Relaxed structures from a DFT study of interstitial H near the interface of amorphous Al2O3 on amorphous Si3N4

They can include metastable forms and reference structures, such as a clean host or a free molecule. Learned potentials proposed many of the starting structures, and made any amorphous part.

A periodic cell (Al52HN72O78Si54, net moment 1 μB), relaxed in r2SCAN:
257
Lattice="11 0 0 0 11 0 0 0 22.616" pbc="T T T"
Si 0.87 6.205 0.142
Si 5.83 1.132 0.23
N 6.626 2.662 0.228
O 0.086 4.752 0.219
N 4.517 4.809 0.296
N 10.725 1.928 0.417
O 0.005 7.531 0.506
N 0.115 10.239 0.452
Si 10.126 8.895 0.719
N 2.261 3.221 0.786
Si 5.993 4.175 0.779
Al 1.989 9.887 0.767
Al 8.779 2.357 0.951
O 8.597 0.552 1.098
Si 3.162 1.747 1.08
N 2.183 6.024 1.186
N 1.967 0.61 1.339
Si 3.133 4.606 1.291
Si 3.297 7.303 1.422
N 6.889 9.121 1.395
Si 0.301 0.661 1.522
N 8.772 6.021 1.672
N 6.062 0.564 1.809
N 2.477 8.671 2.032
Si 7.494 10.691 1.987
N 9.492 8.987 2.266
N 6.421 4.637 2.362
N 4.684 6.984 2.406
Si 5.853 8.329 2.54
N 4.04 1.883 2.55
Si 8.658 7.476 2.625
N 8.831 3.152 2.676
Si 8.137 4.73 2.672
N 3.654 4.487 2.988
Si 4.88 0.393 3.051
N 4.83 9.571 3.147
N 10.918 0.32 3.154
Si 5.085 5.441 3.179
N 7.095 7.463 3.356
Si 3.183 9.278 3.468
Si 9.694 10.128 3.59
N 8.088 10.781 3.634
Si 3.367 2.938 3.725
N 2.853 10.948 3.896
N 1.685 2.502 3.98
N 9.52 7.207 4.032
Si 1.333 0.835 4.059
N 0.379 4.925 4.124
Si 8.863 3.098 4.434
N 5.611 0.727 4.546
N 8.427 4.968 4.451
Si 10.164 5.814 4.688
Si 7.221 6.418 4.721
N 5.687 5.626 4.798
Si 7.214 0.438 4.968
Si 0.712 3.567 4.982
N 2.733 8.792 5.118
N 10.039 9.501 5.163
N 7.681 2.194 5.289
N 4.025 2.8 5.353
N 10.237 2.792 5.494
Si 9.348 7.961 5.57
Si 2.724 10.493 5.594
N 1.171 0.243 5.688
Si 4.898 1.4 5.898
N 7.646 7.466 5.994
N 10.259 6.672 6.216
N 7.207 10.309 6.337
Si 5.191 5.527 6.426
Si 10.883 10.417 6.356
N 1.492 3.727 6.525
Si 2.94 7.825 6.48
N 3.82 0.285 6.614
Si 3.165 3.446 6.7
N 4.625 7.24 6.705
Si 7.184 2.916 6.803
N 9.742 0.505 7.045
N 3.781 4.957 7.07
Si 7.191 8.665 7.077
N 6.052 1.654 7.184
Si 10.039 2.168 7.17
N 6.283 4.391 7.266
N 1.84 6.728 7.251
Si 8.363 10.696 7.54
Si 0.16 6.496 7.585
N 0.452 9.419 7.621
N 8.779 9.003 7.691
N 8.628 2.889 7.82
N 3.19 8.98 7.831
N 3.491 2.527 8.13
Si 3.525 0.834 8.209
Si 0.874 3.921 8.153
Si 4.557 7.995 8.228
Si 2.929 5.836 8.265
N 0.253 2.372 8.481
N 10.69 5.066 8.494
N 6.181 8.426 8.547
Si 10.164 8.86 8.618
Si 1.832 9.643 8.629
N 2.05 0.313 8.819
Si 6.269 1.128 8.822
N 7.623 0.065 9.047
Si 6.044 4.077 9.044
N 10.672 7.366 8.979
N 2.146 4.594 9.093
N 4.772 0.48 9.353
N 3.827 6.885 9.394
Si 8.3 3.256 9.48
N 6.708 2.561 9.581
Si 3.269 3.426 9.605
N 7.516 4.827 9.585
Si 1.191 1.528 9.68
N 4.673 4.309 10.02
Si 10.592 6.04 9.971
N 9.943 9.802 9.97
Si 6.201 8.445 10.278
N 1.625 9.142 10.267
Si 8.407 10.334 10.418
N 2.345 2.437 10.633
Al 3.087 8.116 10.707
N 9.358 3.08 10.825
O 6.299 6.755 10.848
Si 7.672 5.754 10.909
O 9.225 6.194 10.948
N 4.717 9.116 10.851
Si 4.586 10.859 10.918
N 0.295 0.834 10.989
Si 0.324 10.042 10.958
Al 4.585 5.802 11.072
O 0.732 5.944 11.087
N 7.501 9.044 11.162
Si 9.861 1.609 11.565
N 8.684 0.428 11.667
O 3.265 0.089 11.945
O 3.462 6.917 11.97
N 5.671 0.489 12.075
Al 2.639 1.75 12.313
Al 9.226 4.019 12.427
O 7.666 4.985 12.445
O 0.023 9.575 12.432
Al 7.34 0.341 12.829
O 4.986 5.157 12.825
Al 0.935 5.828 12.792
Al 7.314 8.471 12.937
O 3.963 2.793 13.056
O 9.841 2.342 13.187
O 10.551 4.739 13.276
Al 4.701 10.293 13.345
Al 5.348 1.811 13.382
O 1.973 4.455 13.361
Al 4.315 7.291 13.509
O 6.176 7.255 13.466
O 1.419 1.704 13.714
O 1.14 7.218 13.741
Al 9.942 9.761 13.694
O 7.089 1.825 13.848
Al 6.511 5.502 13.838
O 8.885 8.306 13.793
O 6.647 9.888 13.792
Al 0.61 3.369 13.897
Al 3.669 4.413 13.937
O 3.941 8.905 13.934
O 8.756 10.943 14.253
O 4.473 0.653 14.446
Al 8.735 1.731 14.826
O 3.766 6.165 14.761
O 0.264 9.9 14.899
Al 0.879 8.239 15.042
Al 0.968 0.569 15.066
O 7.908 5.996 15.066
O 6.005 4.32 15.194
Al 8.837 7.453 15.384
O 8.723 3.41 15.489
Al 7.489 10.269 15.484
O 10.438 1.259 15.75
O 0.569 3.52 15.675
O 3.423 3.652 15.675
O 10.527 7.433 15.975
O 2.335 0.174 16.111
H 5.557 9.302 16.101
Al 4.233 0.317 16.165
Al 7.53 4.655 16.249
Al 3.047 6.769 16.225
O 2.207 8.33 16.207
O 5.831 10.255 16.153
O 8.108 8.794 16.33
O 7.944 0.85 16.373
Al 5.013 3.493 16.52
Al 10.07 3.527 16.62
O 1.702 5.678 16.557
Al 1.983 3.932 16.681
O 5.114 1.722 16.793
Al 0.118 6.275 17.179
O 9.735 5.155 17.253
Al 5.812 7.272 17.283
Al 2.349 9.76 17.294
Al 9.961 0.8 17.406
Al 6.756 1.582 17.496
O 6.87 3.359 17.466
O 6.768 5.809 17.53
O 4.103 6.804 17.627
O 3.979 10.26 17.657
O 9.523 2.46 17.957
O 4.535 4.159 18.092
O 9.549 10.207 18.068
Al 8.177 8.956 18.245
O 1.455 3.417 18.289
O 6.324 8.641 18.29
O 0.495 0.811 18.378
O 1.356 9.291 18.619
Al 5.389 10.102 18.737
O 6.693 0.378 18.8
O 0.772 6.458 18.788
O 8.996 7.465 18.831
Al 6.212 4.641 18.882
Al 3.781 6.243 19.303
Al 10.988 10.286 19.312
Al 1.468 1.942 19.439
Al 9.147 5.816 19.448
Al 9.16 3.204 19.502
O 7.884 4.537 19.643
O 3.254 1.808 19.699
Al 4.014 3.394 19.671
O 10.322 4.501 19.723
Al 1.093 4.842 19.89
O 2.918 4.823 19.925
Al 1.29 7.814 19.856
O 5.357 5.964 20.005
O 3.112 7.726 19.983
O 7.991 9.457 20.07
O 5.699 3.389 20.182
O 4.515 10.182 20.235
Al 7.905 0.287 20.318
O 8.083 2.09 20.308
O 10.873 8.788 20.415
O 9.782 0.261 20.466
Al 9.214 8.206 20.615
O 1.39 0.54 20.716
O 1.013 3.163 20.906
Al 3.3 0.353 20.988
O 1.13 6.329 21.149
O 9.088 6.479 21.131
Al 7.192 3.4 21.215
Al 4.096 8.685 21.204
O 5.901 8.088 21.471
Al 10.923 0.523 21.718
O 6.746 0.06 21.789
Al 5.324 6.287 21.838
O 2.844 9.751 21.895
O 8.797 3.711 22.241
Al 7.035 9.225 22.194
O 6.847 5.24 22.256
O 8.859 8.812 22.281
N 4.181 1.211 22.412
Al 8.72 5.463 22.538
O 3.911 7.428 22.504
Si 0.769 3.263 22.569

A periodic cell (Al52HN72O78Si54, charge -1), relaxed in r2SCAN:
257
Lattice="11 0 0 0 11 0 0 0 22.616" pbc="T T T"
Si 5.844 1.122 0.222
N 6.633 2.656 0.228
O 0.108 4.733 0.233
Si 0.882 6.189 0.153
N 4.529 4.803 0.301
N 10.738 1.912 0.416
N 0.136 10.224 0.446
O 0.021 7.514 0.526
Si 10.147 8.882 0.718
Al 2.016 9.884 0.742
N 2.277 3.211 0.791
Si 6.005 4.169 0.774
Al 8.793 2.354 0.95
O 8.61 0.549 1.1
Si 3.178 1.738 1.07
N 2.198 6.018 1.195
N 1.985 0.599 1.334
Si 3.146 4.598 1.292
Si 3.31 7.301 1.41
N 6.901 9.118 1.379
Si 0.318 0.647 1.512
N 8.776 6.026 1.665
N 6.074 0.563 1.808
N 2.491 8.672 2.019
Si 7.503 10.686 1.978
N 9.501 8.992 2.263
N 6.431 4.635 2.36
N 4.695 6.984 2.4
N 4.048 1.879 2.548
Si 5.859 8.332 2.525
Si 8.657 7.483 2.614
N 8.838 3.152 2.68
Si 8.146 4.732 2.664
Si 4.893 0.396 3.046
N 3.665 4.483 2.991
N 10.928 0.318 3.147
N 4.835 9.575 3.139
Si 5.095 5.44 3.172
N 7.098 7.471 3.351
Si 3.187 9.286 3.458
Si 9.699 10.133 3.583
N 8.091 10.783 3.632
Si 3.372 2.935 3.722
N 2.856 10.953 3.9
N 1.686 2.505 3.977
N 9.519 7.211 4.024
Si 1.337 0.837 4.056
N 0.381 4.93 4.126
Si 8.857 3.104 4.436
N 8.431 4.975 4.447
N 5.612 0.725 4.55
Si 10.162 5.819 4.682
Si 7.226 6.427 4.716
N 5.696 5.628 4.793
Si 7.217 0.441 4.968
Si 0.711 3.569 4.98
N 2.728 8.799 5.105
N 10.038 9.508 5.159
N 7.675 2.202 5.294
N 4.022 2.794 5.354
N 10.231 2.801 5.497
Si 9.346 7.968 5.559
Si 2.725 10.496 5.599
N 1.169 0.247 5.686
Si 4.897 1.397 5.903
N 7.646 7.479 5.989
N 10.255 6.682 6.207
N 7.206 10.319 6.338
Si 5.189 5.534 6.417
Si 10.874 10.429 6.353
N 1.488 3.724 6.523
Si 2.932 7.83 6.464
N 3.816 0.293 6.626
Si 3.162 3.445 6.698
N 4.622 7.254 6.678
Si 7.173 2.92 6.812
N 9.734 0.516 7.041
N 3.771 4.966 7.042
Si 7.191 8.673 7.081
N 6.045 1.656 7.194
Si 10.027 2.178 7.175
N 1.83 6.735 7.229
N 6.273 4.396 7.268
Si 8.356 10.709 7.546
Si 0.154 6.506 7.575
N 0.438 9.437 7.621
N 8.773 9.018 7.697
N 8.614 2.89 7.83
N 3.176 8.995 7.81
N 3.489 2.541 8.139
Si 0.861 3.932 8.147
Si 3.531 0.846 8.23
Si 2.926 5.846 8.241
Si 4.558 8.013 8.201
N 0.24 2.385 8.482
N 10.666 5.073 8.475
N 6.177 8.44 8.541
Si 10.156 8.873 8.624
Si 1.822 9.666 8.615
N 2.044 0.334 8.82
Si 6.257 1.13 8.838
N 10.662 7.373 8.966
N 7.625 0.083 9.054
Si 6.032 4.089 9.054
N 2.131 4.618 9.075
N 3.826 6.894 9.339
N 4.771 0.481 9.383
Si 8.283 3.257 9.495
N 6.689 2.567 9.592
Si 3.25 3.454 9.606
N 7.511 4.826 9.59
Si 1.18 1.547 9.685
Si 10.527 6.046 9.95
N 4.653 4.337 10.012
N 9.927 9.799 9.988
N 1.604 9.139 10.241
Si 6.177 8.428 10.289
Si 8.386 10.339 10.43
N 2.302 2.49 10.637
Al 3.074 8.099 10.603
N 9.345 3.082 10.84
O 6.26 6.736 10.792
N 4.677 9.087 10.822
Si 7.636 5.749 10.928
O 9.172 6.251 10.928
N 0.277 0.837 10.986
Si 0.321 10.045 10.957
Si 4.551 10.829 10.954
Al 4.59 5.789 11.144
O 0.655 5.929 11.079
N 7.475 9.059 11.167
Si 9.846 1.608 11.57
N 8.664 0.429 11.691
O 3.19 0.139 11.828
O 3.274 6.833 11.86
N 5.655 0.376 12.149
Al 2.619 1.749 12.298
O 7.641 4.942 12.432
O 0.044 9.565 12.438
Al 9.192 4.006 12.46
Al 0.926 5.751 12.749
O 4.944 5.075 12.79
Al 7.348 0.3 12.898
Al 7.382 8.442 12.939
O 3.95 2.712 13.115
O 9.843 2.344 13.198
O 1.963 4.414 13.349
O 10.535 4.749 13.295
O 6.329 7.214 13.33
Al 5.314 1.708 13.451
Al 3.257 7.359 13.525
Al 4.838 10.133 13.454
O 1.416 1.683 13.719
O 1.395 7.206 13.695
Al 9.955 9.771 13.705
Al 6.413 5.563 13.811
O 8.964 8.288 13.787
O 3.702 8.947 13.826
O 7.062 1.767 13.928
Al 0.587 3.331 13.921
Al 3.691 4.366 13.95
O 6.647 9.809 13.909
O 8.742 10.918 14.265
O 4.491 0.513 14.498
O 3.656 6.15 14.727
Al 8.782 1.706 14.872
O 0.288 9.851 14.895
Al 0.866 8.197 15.042
Al 1.013 0.53 15.075
O 7.893 5.942 15.078
O 5.9 4.334 15.165
Al 8.808 7.404 15.359
O 8.731 3.415 15.486
Al 7.48 10.248 15.588
O 10.504 1.228 15.72
O 0.533 3.547 15.689
O 3.387 3.675 15.689
H 5.624 7.677 15.758
O 10.546 7.329 15.879
O 2.342 0.114 16.138
Al 4.272 0.258 16.229
Al 7.429 4.583 16.194
O 2.201 8.246 16.185
Al 3.084 6.698 16.284
O 8.152 8.753 16.336
O 6.046 10.716 16.448
O 8.169 0.872 16.455
Al 4.967 3.485 16.566
Al 10.042 3.584 16.65
O 1.704 5.656 16.597
Al 1.958 3.907 16.698
O 4.859 1.768 16.923
Al 0.139 6.284 17.205
Al 6.616 1.351 17.327
O 9.76 5.189 17.343
Al 5.842 7.252 17.26
Al 2.357 9.686 17.272
Al 9.911 0.803 17.376
O 6.781 3.238 17.356
O 6.759 5.747 17.517
O 4.01 10.068 17.59
O 4.133 6.796 17.656
O 9.588 2.492 17.966
O 4.52 4.211 18.128
O 9.562 10.179 18.074
O 1.474 3.405 18.314
O 6.379 8.595 18.276
Al 8.203 8.929 18.252
O 0.477 0.798 18.375
O 1.35 9.251 18.596
Al 5.446 10.07 18.648
O 0.789 6.446 18.811
O 9.045 7.455 18.822
O 6.716 0.384 18.853
Al 6.219 4.605 18.874
Al 3.808 6.198 19.312
Al 10.988 10.27 19.291
Al 1.47 1.911 19.43
Al 9.174 5.783 19.393
Al 9.185 3.178 19.511
O 7.899 4.5 19.606
O 3.259 1.789 19.698
Al 4.022 3.373 19.679
O 10.338 4.48 19.771
Al 1.106 4.816 19.91
Al 1.311 7.798 19.869
O 2.929 4.8 19.971
O 5.381 5.944 20.023
O 3.127 7.693 19.983
O 8.001 9.428 20.099
O 5.711 3.368 20.184
O 4.533 10.16 20.164
Al 7.905 0.283 20.302
O 8.136 2.08 20.363
O 10.899 8.777 20.427
O 9.789 0.232 20.465
Al 9.241 8.18 20.611
O 1.407 0.513 20.709
O 1.032 3.133 20.918
Al 3.337 0.336 20.953
O 9.088 6.454 21.102
Al 7.208 3.382 21.211
O 1.141 6.317 21.165
Al 4.127 8.676 21.167
O 5.914 8.078 21.471
Al 10.936 0.504 21.703
O 6.756 0.052 21.794
Al 5.335 6.282 21.836
O 2.886 9.746 21.879
Al 7.065 9.217 22.162
O 8.803 3.718 22.27
O 6.854 5.237 22.257
O 8.883 8.777 22.288
N 4.195 1.199 22.402
Al 8.718 5.468 22.526
O 3.92 7.424 22.494
Si 0.784 3.246 22.571

A periodic cell (Al52HN72O78Si54, charge +1), relaxed in r2SCAN:
257
Lattice="11 0 0 0 11 0 0 0 22.616" pbc="T T T"
Si 0.855 6.207 0.147
Si 5.815 1.131 0.23
N 6.599 2.669 0.217
O 0.078 4.75 0.213
N 4.507 4.836 0.276
N 10.713 1.932 0.414
N 0.092 10.24 0.446
O 10.985 7.534 0.487
Si 10.1 8.897 0.708
N 2.26 3.227 0.782
Si 5.976 4.18 0.77
Al 1.962 9.885 0.778
Al 8.777 2.359 0.958
O 8.579 0.555 1.085
Si 3.151 1.747 1.082
N 2.174 6.034 1.182
N 1.95 0.613 1.325
Si 3.124 4.615 1.288
Si 3.279 7.312 1.447
N 6.866 9.122 1.395
Si 0.285 0.664 1.522
N 8.761 6.027 1.657
N 6.049 0.564 1.805
N 2.456 8.676 2.045
Si 7.483 10.695 1.988
N 6.412 4.648 2.345
N 9.47 8.992 2.254
N 4.674 6.985 2.411
N 4.032 1.885 2.545
Si 8.652 7.475 2.624
Si 5.842 8.33 2.552
N 8.823 3.157 2.67
Si 8.131 4.734 2.663
N 3.652 4.487 2.975
Si 4.867 0.395 3.053
N 4.817 9.572 3.149
N 10.91 0.321 3.151
Si 5.08 5.443 3.182
N 7.089 7.46 3.353
Si 3.171 9.285 3.479
Si 9.685 10.128 3.589
N 8.08 10.784 3.629
Si 3.36 2.94 3.722
N 2.846 10.956 3.895
N 1.678 2.506 3.973
N 9.523 7.212 4.025
Si 1.324 0.841 4.062
N 0.377 4.928 4.112
Si 8.858 3.103 4.431
N 8.421 4.974 4.44
N 5.604 0.733 4.542
Si 10.166 5.819 4.682
Si 7.217 6.417 4.722
N 5.682 5.624 4.796
Si 7.207 0.444 4.967
Si 0.708 3.573 4.977
N 2.723 8.8 5.123
N 10.034 9.502 5.158
N 7.676 2.199 5.282
N 4.02 2.806 5.348
N 10.233 2.796 5.486
Si 9.345 7.962 5.568
Si 2.718 10.501 5.597
N 1.164 0.248 5.688
Si 4.894 1.407 5.896
N 7.643 7.468 5.991
N 10.257 6.672 6.212
N 7.202 10.312 6.331
Si 5.186 5.53 6.425
Si 10.877 10.417 6.355
N 1.489 3.731 6.52
Si 2.934 7.83 6.484
N 3.817 0.291 6.611
Si 3.161 3.45 6.696
N 4.622 7.244 6.701
Si 7.182 2.922 6.798
N 9.738 0.509 7.039
N 3.775 4.963 7.067
Si 7.189 8.669 7.074
N 6.051 1.659 7.18
Si 10.039 2.171 7.165
N 6.279 4.395 7.261
N 1.831 6.737 7.26
Si 8.358 10.701 7.534
Si 0.149 6.499 7.588
N 0.449 9.417 7.618
N 8.777 9.009 7.686
N 8.629 2.898 7.81
N 3.191 8.985 7.832
N 3.491 2.531 8.126
Si 0.875 3.92 8.15
Si 3.523 0.839 8.206
Si 4.558 7.999 8.224
Si 2.923 5.839 8.264
N 0.253 2.373 8.477
N 10.693 5.066 8.496
N 6.18 8.43 8.548
Si 10.159 8.865 8.617
Si 1.83 9.647 8.625
N 2.049 0.316 8.816
Si 6.27 1.135 8.819
N 7.62 0.069 9.042
Si 6.045 4.082 9.038
N 10.641 7.363 8.983
N 2.146 4.594 9.093
N 4.772 0.485 9.35
N 3.829 6.889 9.394
Si 8.305 3.266 9.469
N 6.713 2.569 9.576
Si 3.272 3.429 9.601
N 7.516 4.838 9.575
Si 1.192 1.532 9.678
N 4.675 4.313 10.017
Si 10.602 6.034 9.973
N 9.947 9.816 9.964
Si 6.206 8.453 10.278
N 1.624 9.146 10.262
Si 8.411 10.347 10.411
N 2.352 2.437 10.631
Al 3.083 8.123 10.701
N 9.371 3.093 10.809
Si 7.665 5.751 10.907
O 6.303 6.765 10.858
N 4.721 9.119 10.865
Si 4.59 10.864 10.913
N 0.303 0.842 10.995
O 9.244 6.125 10.981
Si 0.327 10.05 10.953
Al 4.576 5.815 11.051
O 0.75 5.964 11.085
N 7.512 9.049 11.16
Si 9.867 1.625 11.559
N 8.687 0.448 11.654
O 3.273 0.086 11.954
O 3.455 6.923 11.967
N 5.681 0.487 12.067
Al 2.643 1.752 12.31
Al 9.254 4.077 12.379
O 7.654 4.984 12.447
O 0.035 9.568 12.426
Al 7.349 0.342 12.815
O 4.976 5.18 12.823
Al 0.957 5.841 12.788
Al 7.327 8.468 12.932
O 3.977 2.791 13.059
O 9.849 2.369 13.181
O 10.565 4.763 13.276
Al 4.703 10.275 13.325
Al 5.358 1.799 13.373
O 1.982 4.463 13.365
Al 4.321 7.28 13.497
O 6.187 7.262 13.496
O 1.43 1.715 13.72
Al 9.96 9.748 13.691
Al 6.509 5.502 13.828
O 1.181 7.214 13.76
O 8.897 8.297 13.796
O 6.666 9.889 13.787
O 7.097 1.812 13.858
Al 0.607 3.38 13.896
Al 3.676 4.411 13.925
O 3.971 8.89 13.968
O 8.785 10.944 14.234
O 4.493 0.63 14.437
Al 8.766 1.743 14.796
O 3.827 6.173 14.794
O 0.279 9.893 14.902
Al 0.983 0.565 15.054
O 7.898 5.994 15.081
Al 0.899 8.237 15.052
O 6.001 4.302 15.19
Al 8.842 7.445 15.387
Al 7.515 10.267 15.444
O 8.73 3.413 15.506
O 10.461 1.271 15.735
O 0.557 3.554 15.682
O 3.408 3.638 15.656
O 10.539 7.423 15.981
O 2.345 0.162 16.108
Al 4.234 0.285 16.141
Al 7.517 4.636 16.218
Al 3.088 6.777 16.238
O 2.221 8.323 16.231
O 5.87 10.267 16.171
O 8.103 8.796 16.314
O 7.987 0.834 16.361
Al 4.986 3.457 16.476
H 5.699 9.362 16.455
Al 10.07 3.538 16.642
O 1.752 5.679 16.586
Al 1.984 3.925 16.676
O 5.109 1.699 16.764
Al 0.155 6.273 17.178
O 9.762 5.166 17.309
Al 2.348 9.764 17.304
Al 9.969 0.801 17.381
Al 6.754 1.524 17.44
O 6.882 3.3 17.446
O 6.802 5.743 17.562
O 4.141 6.843 17.649
O 3.994 10.244 17.65
O 9.539 2.453 17.971
O 9.577 10.201 18.042
O 4.541 4.106 18.072
Al 5.835 7.015 18.221
Al 8.211 8.977 18.198
O 1.48 3.418 18.299
O 6.305 8.673 18.261
O 0.507 0.805 18.359
O 1.371 9.291 18.643
O 6.68 0.387 18.797
Al 6.266 4.444 18.801
O 0.804 6.448 18.797
O 8.934 7.446 18.806
Al 5.37 10.143 18.767
Al 3.656 6.225 19.289
Al 10.99 10.292 19.309
Al 1.466 1.929 19.429
Al 9.158 5.783 19.393
Al 9.18 3.165 19.533
O 7.893 4.495 19.633
O 3.252 1.779 19.692
Al 4.002 3.361 19.657
O 10.328 4.479 19.743
O 5.39 6.118 19.783
Al 1.085 4.819 19.916
Al 1.265 7.819 19.873
O 2.935 4.794 19.959
O 3.092 7.715 20.009
O 7.989 9.463 20.023
O 5.676 3.437 20.2
Al 7.899 0.282 20.321
O 8.061 2.08 20.325
O 4.492 10.175 20.252
O 9.776 0.272 20.45
O 10.837 8.779 20.393
Al 9.181 8.192 20.593
O 1.371 0.532 20.707
O 1.023 3.151 20.91
Al 3.269 0.348 21.004
O 9.077 6.463 21.09
Al 7.195 3.41 21.225
O 1.129 6.321 21.151
Al 4.064 8.693 21.223
O 5.899 8.078 21.443
Al 10.907 0.525 21.718
O 6.729 0.048 21.78
Al 5.321 6.332 21.906
O 2.804 9.744 21.897
O 8.78 3.718 22.243
O 6.827 5.258 22.221
Al 7.017 9.226 22.21
O 8.833 8.807 22.26
N 4.166 1.208 22.408
Al 8.719 5.474 22.523
O 3.922 7.455 22.53
Si 0.765 3.261 22.574
